Calculations on Li6OTe2 (Fm-3m) with GGA-PBEsol yield a total (electronic + ionic) dielectric constant of 16.4. Calculations on Al4SiGe3P4 (Cm) with r²SCAN (remark: doubtful) yield a total (electronic + ionic) dielectric constant of 11.1. With GGA-PBEsol, we obtain for Al4PAs3 (P-4m2) a total (electronic + ionic) dielectric constant of 11.3. With GGA-PBEsol, we obtain for K2AgOI (P4/mmm) a total (electronic + ionic) dielectric constant of 8.0. Calculations on the magnesium cadmium zinc telluride Mg2CdZnTe4 (Pmm2) (strained +1.12% in shear between [010] and [100]) with GGA-PBEsol yield a total (electronic + ionic) dielectric constant of 9.7. Calculations on Sr5SeS3Te (Cm) with r²SCAN yield a total (electronic + ionic) dielectric constant of 11.8. Calculations on Cs2BiOF5 (I4mm) (lattice fixed to that of Cs2SbOF5) with r²SCAN yield a total (electronic + ionic) dielectric constant of 5.5. With GGA-PBEsol, we obtain for the magnesium vanadium oxide Mg3V2O8 (Cmce) (+1.5% (100) biaxial strain) a total (electronic + ionic) dielectric constant of 9.8. Experimentally, unstrained Mg3V2O8 (Cmce) has a static permittivity of 9.4 (ceramic, microwave frequency). With r²SCAN, we obtain for the molybdenum tungsten nitride MoW3N8 (P-6m2) a total (electronic + ionic) dielectric constant of 13.7. Calculations on the strontium ruthenium hydride Sr2RuH6 (Fm-3m) (+3% (001) biaxial strain, out-of-plane dimension fixed) with r²SCAN yield a total (electronic + ionic) dielectric constant of 10.9. With r²SCAN, we obtain for the magnesium tantalum niobium nitride Mg4TaNbN6 (Cm) (under 2.5 GPa) a total (electronic + ionic) dielectric constant of 36.6. Calculations on the potassium magnesium phosphide KMg4P3 (R-3m) with r²SCAN+D3(BJ) yield a total (electronic + ionic) dielectric constant of 11.2. Calculations on the bismuth gallium fluoride BiGaF6 (R-3) (lattice fixed to that of BiInF6) with r²SCAN yield a total (electronic + ionic) dielectric constant of 9.2. With r²SCAN, we obtain for the barium strontium zirconium oxide Ba2Sr4ZrO8 (I4/mmm) a total (electronic + ionic) dielectric constant of 20.2. With r²SCAN, we obtain for Zn2SiGeN4 (Pc) a total (electronic + ionic) dielectric constant of 9.6. With r²SCAN, we obtain for CsBaN3O6 (R3) a total (electronic + ionic) dielectric constant of 6.1. Calculations on Al5N2P2As (Imm2) with GGA-PBEsol yield a total (electronic + ionic) dielectric constant of 12.7. Calculations on Mg4InGaAs2N8 (Pm) with r²SCAN yield a total (electronic + ionic) dielectric constant of 9.1. With GGA-PBEsol, we obtain for Sr4AsBiO (I4mm) (on the lattice of Sr4PBiO) (remark: doubtful) a total (electronic + ionic) dielectric constant of 21.4. With GGA-PBEsol, we obtain for LuLiSSe (R-3m) a total (electronic + ionic) dielectric constant of 14.9. Calculations on B3 AlP (+3% (111) biaxial strain, out-of-plane dimension fixed) with GGA-PBEsol yield a total (electronic + ionic) dielectric constant of 11.0. As measured, unstrained AlP (F-43m) has a static permittivity of 9.8 (300 K). With GGA-PBEsol, we obtain for K2SeS (P63mc) (remark: doubtful) a total (electronic + ionic) dielectric constant of 7.0. With GGA-PBEsol, we obtain for orthorhombic perovskite BaTiO3 (strained +1.12% in shear between [100] and [001]) a total (electronic + ionic) dielectric constant of 67.0. As measured, unstrained BaTiO3 (orthorhombic, Amm2) has a static permittivity of 800 (213 to 268 K, approximate, below 1e8 Hz). Calculations on In2GaAlSbP3 (P1) with GGA-PBEsol (remark: doubtful) yield a total (electronic + ionic) dielectric constant of 14.5. With GGA-PBEsol, we obtain for NaCa2SbO (P4/mmm) (remark: doubtful) a total (electronic + ionic) dielectric constant of 23.7. With GGA-PBEsol, we obtain for the indium gallium aluminum phosphide In2GaAlP4 (Cm) (-3.6% (100) biaxial strain, out-of-plane dimension fixed) (remark: doubtful) a total (electronic + ionic) dielectric constant of 12.0. With r²SCAN, we obtain for the sodium lithium hafnium fluoride NaLiHfF6 (P312) a total (electronic + ionic) dielectric constant of 7.8. With GGA-PBEsol, we obtain for AlNbO4 (P2/c) a total (electronic + ionic) dielectric constant of 22.6. Experimentally, AlNbO4 (C2/m) has a static permittivity of 12 (ceramic, microwave frequency). Calculations on the scandium silver selenide ScAgSe2 (R3m) (uniaxial [0001] strain of +3%) with GGA-PBEsol (remark: doubtful) yield a total (electronic + ionic) dielectric constant of 20.4. Calculations on Sr2SnO4 (Cmce) with r²SCAN+D3(BJ)-ATM yield a total (electronic + ionic) dielectric constant of 17.3. Calculations on YCuSnSe2S (Cc) with GGA-PBEsol (remark: doubtful) yield a total (electronic + ionic) dielectric constant of 40.5. Calculations on the bismuth oxide Bi4O7 (P-1) (+2% (001) biaxial strain, out-of-plane dimension fixed) with GGA-PBEsol (remark: doubtful) yield a total (electronic + ionic) dielectric constant of 43.5.